[DFT-PBEsol] (NH₂ + H)/Si(100)-(2×1) with one pair on every dimer and all pairs oriented alike along the row, band of the Hf-N stretch of NH bonded to Hf and Si (one mode per cell) at the reacting site after the step N-H* + HfCl4 → N-HfCl3* + HCl, 1.2 nm² surface cell (remark: not checked against measurements; the product may have lower forms; rough, from few k-points): integrated IR absorption intensity per cell, summed over both in-plane polarisations = 140 km/mol
[DFT-HSE06] alpha-alumina, (Cuᵢ + Mg_Al) complex, minimum-energy configuration at every charge state (remark: not checked against measurements): ΔE_f (q = 0) at a hydrostatic volume change ΔV/V_0 = -1.5% = 330 meV, ΔE_f (q = 0) at a hydrostatic volume change ΔV/V_0 = +1.5% = -321 meV, formation enthalpy change of the defect in charge state 0 with -2% equibiaxial strain in the (001) plane = 469 meV, formation enthalpy change of the defect in charge state 0 with +2% equibiaxial strain in the (001) plane = -442 meV, formation enthalpy change of the defect in charge state 0 with uniaxial loading along [100] to -1% strain, preferred orientation = 81 meV, formation enthalpy change of the defect in charge state 0 with uniaxial loading along [100] to +1% strain, preferred orientation = -79 meV
[LDA on r2SCAN+rVV10 geometries] short-circuited Ru(0001)/Pca2_1-Hf₀.₅Zr₀.₅O₂(111)/Ru(0001) heterostructure, 6 cation planes thick, ordered alloy, hcp Ru strained to fit the film, abrupt single-domain model, polarization counted from cubic fluorite, with Mo in place of all the outermost cations and 1 O added for each outermost cation at its top interface (remark: not checked against measurements; rough, as the potential in the film isn't linear): ΔΦ_Bn (mean of top and bottom interfaces, up minus down polarization) = -0.14 eV
[DFT-r2SCAN] amorphous In-Zn-O with In:Zn = 2:1, O atom (neighbours In at 2.10 Å (which has 5 O), In at 2.13 Å (5 O), In at 2.20 Å (5 O); 2.62 Å from the defect) at an O vacancy holding one H (charge +1; as H on metal; the missing O was bonded to 4 In; nearest metals In at 2.1 Å, In at 2.2 Å, In at 2.4 Å, In at 2.8 Å and Zn at 3.7 Å) (remark: such values missed their lab check; a learned potential made the glass; the structure isn't a minimum in HSE06): ¹⁷O quadrupolar coupling constant C_Q = 4.41 MHz, quadrupolar asymmetry = 0.42